Computed values

At the r²SCAN+rVV10 level, a Si dangling bond (backed by two C and one O) near the interface of SiO2 on 3C-SiC(001) (0.8 Å into the 3C-SiC from interface 1, total charge 0, reaction: Si• + HF → Si-F + H) (remark: one path at one site in one model; the released atom ends up bonded, not free; not checked against measurements) shows an energy of the initial state relative to the neutral dangling bond alone and HF in the gas of -0.50 eV and an energy of the transition state relative to the neutral dangling bond alone and HF in the gas of 0.99 eV. According to RPBE, a Si dangling bond (backed by three Si, a centre of the Pb family) near the interface of SiO2 on Si0.75Ge0.25(110) pseudomorphic to Si (0.7 Å into the Si0.75Ge0.25 from interface 2, total charge 0, reaction: Si• + HF → Si-F + H) (remark: one path at one site in one model; the released atom ends up bonded, not free; not checked against measurements) has an energy of the initial state relative to the neutral dangling bond alone and HF in the gas of 0.89 eV, an energy of the transition state relative to the neutral dangling bond alone and HF in the gas of 1.68 eV and an energy of the final state relative to the neutral dangling bond alone and HF in the gas of 0.55 eV. According to r2SCAN, C_3≡C• dangling bond near the interface of SiO2 on diamond(111) (0.7 Å into the diamond from interface 1, total charge 0, reaction: C• + HF → C-F + H) (remark: one path at one site in one model; not checked against measurements) has an energy of the initial state relative to the neutral dangling bond alone and HF in the gas of -0.22 eV, an energy of the transition state relative to the neutral dangling bond alone and HF in the gas of 2.81 eV, an energy of the final state relative to the neutral dangling bond alone and HF in the gas of 1.97 eV and a reaction energy from separated reactants to separated products of 2.00 eV.